Calculated properties

Task: estimate the MACE-MPA-0 (machine-learned potential) result for N substituting for Se (site 2 of 2) in W3Se2Te4 [P3m1] (1 in 8) (remark: doubtful: it includes the strain energy of another functional's geometry).
Answer: substitution energy 1.8 eV

Task: estimate the PBEsol result for a Sn_Al center (site 3 of 4) in Al4NP3 [Cm, No. 8] (1 of 16 replaced).
Answer: substitution energy 1.9 eV

Q: What does SG4 give for As substituting for Se (site 2 of 4) in NbW3Se8 [Pmm2] (1 in 16) (remark: doubtful: it includes the strain energy of another functional's geometry)?
A: The substitution energy is 1.6 eV.

Q: What does optB86b-vdW give for an I_At center (site 3 of 3) in TaAt4 [C2/m, No. 12] (1 of 24 replaced) (remark: doubtful: it includes the strain energy of another functional's geometry)?
A: The substitution energy is -0.5 eV.

Task: estimate the PBEsol result for a Cr_Mg center in magnesium metasilicate post-perovskite [Cmcm, No. 63] (1 of 12 replaced).
Answer: substitution energy 4.0 eV

Q: What does r2SCAN give for a Cl_O center (site 8 of 9) in aluminum oxide (Al2O3) [Pm, No. 6] (1 of 18 replaced) (remark: doubtful)?
A: The substitution energy is 5.3 eV.

Q: What does SevenNet-0 (machine-learned potential) give for a Ti_Cd center in cadmium silicon phosphide chalcopyrite (1 of 10 replaced)?
A: The substitution energy is -0.9 eV.

Q: What does PET-OMat-S (machine-learned potential) give for a Mo_Hf center in HfPdCuGa [F-43m, No. 216] (1 of 8 replaced)?
A: The substitution energy is 2.4 eV.

Task: estimate the HSE06 result for a Ca_Sr center in strontium stannate (SrSnO3) [Imma, No. 74] (1 of 6 replaced) (remark: doubtful: it includes the strain energy of another functional's geometry).
Answer: substitution energy 0.1 eV

Task: estimate the r2SCAN-L result for a W_Zr center (next to 12 Cr and 4 Zr) in Zr3Cr8Al [P3m1, No. 156] (1 of 9 replaced).
Answer: substitution energy 0.1 eV

Task: estimate the PET-OMat-S (machine-learned potential) result for Sr substituting for Ta in Ta2N [P-31m] (1 in 18).
Answer: substitution energy 3.7 eV

Task: estimate the r2SCAN+rVV10 result for a Co_Au center in A15 Ta3Au [Pm-3n, No. 223] (1 of 8 replaced) (remark: doubtful: it includes the strain energy of another functional's geometry).
Answer: substitution energy 0.1 eV

Task: estimate the PBEsol result for an In_Rh center in Sr3RhN3 [P6_3/m, No. 176] (1 of 4 replaced).
Answer: substitution energy 0.7 eV

Q: What does r2SCAN give for a Na_Al center in chalcopyrite silver aluminium sulfide (1 of 8 replaced)?
A: The substitution energy is 3.3 eV.

Task: estimate the PET-MAD-S 1.6 (machine-learned potential) result for an Al_Ge center (4-fold site) in La2Zn4SnGe3 [C222, No. 21] (1 of 9 replaced).
Answer: substitution energy -0.3 eV

Q: What does r2SCAN+D3(BJ)-ATM give for a F_O center (site 3 of 4) in V2TiMoO8 [Cmm2, No. 35] (1 of 16 replaced) (remark: doubtful: it includes the strain energy of another functional's geometry)?
A: The substitution energy is -1.0 eV.

Task: estimate the r2SCAN result for a Ga_In center in PdNi4In [F-43m, No. 216] (1 of 4 replaced).
Answer: substitution energy 0.2 eV

Task: estimate the TM result for an In_Sn center (site 1 of 3) in CaNb6Sn6 [P6/mmm, No. 191] (1 of 12 replaced) (remark: doubtful: it includes the strain energy of another functional's geometry).
Answer: substitution energy 0.9 eV

Task: estimate the r2SCAN result for a Ni_Se center (3-fold site) in Bi2Se3O10 [C2/c, No. 15] (1 of 6 replaced) (remark: doubtful: it includes the strain energy of another functional's geometry).
Answer: substitution energy 2.6 eV

Task: estimate the r2SCAN+rVV10 result for Ga substituting for Si (site 2 of 2) in ZrTiPt2Si2 [P-4m2] (1 in 8).
Answer: substitution energy 0.7 eV

Task: estimate the PBEsol result for a Ti_Y center (site 2 of 3) in Y3Sc2InN6 [Cm, No. 8] (1 of 6 replaced).
Answer: substitution energy 0.4 eV

Q: What does r2SCAN give for a Sb_Hg center in zincblende mercuric telluride (1 of 16 replaced) (remark: doubtful)?
A: The substitution energy is 1.4 eV.

Task: estimate the r2SCAN result for a Cd_In center in CaZnIn [Pnma, No. 62] (1 of 8 replaced).
Answer: substitution energy 0.4 eV

Q: What does optB88-vdW give for a Rb_Sr center in double perovskite strontium aluminum tantalate [Fm-3m, No. 225] (1 of 8 replaced) (remark: doubtful: it includes the strain energy of another functional's geometry)?
A: The substitution energy is 4.8 eV.

Q: What does rev-vdW-DF2 give for Sb substituting for S (site 3 of 3) in ZrPtS3Se [P3m1] (1 in 12)?
A: The substitution energy is 2.7 eV.

Q: What does r2SCAN give for a Zr_Sc center in ScCu2Si2 [I4/mmm, No. 139] (1 of 5 replaced)?
A: The substitution energy is 0.1 eV.

Task: estimate the r2SCAN result for a Sb_Al center in vanadium aluminum carbide MAX phase [P6_3/mmc, No. 194] (1 of 8 replaced).
Answer: substitution energy 1.0 eV

Task: estimate the SOGGA result for a Zn_Ga center in LaRh2GaGe [I4mm, No. 107] (1 of 5 replaced) (remark: doubtful: it includes the strain energy of another functional's geometry).
Answer: substitution energy 0.9 eV

Task: estimate the r2SCAN+rVV10 result for Lu substituting for Y in YCo2Ga2 [I4/mmm] (1 in 5).
Answer: substitution energy 0.2 eV

Q: What does r2SCAN give for an Ag_Al center in manganese aluminum (MnAl) [Pm-3m, No. 221] (1 of 16 replaced)?
A: The substitution energy is 1.1 eV.

Task: estimate the MACE-MPA-0+D3(BJ) (machine-learned potential) result for Cu substituting for Pd (6-fold site) in MgPd3O6 [Cmmm] (1 in 12).
Answer: substitution energy 0.4 eV

Q: What does rVV10 give for a Pb_Tl center in Tl2ZrBr6 [R-3, No. 148] (1 of 8 replaced)?
A: The substitution energy is 1.2 eV.